First-principles data

NaSbTe2 [P-3m1]
functional: r²SCAN+rVV10
magnetic moment per atom: 0.00 μB per atom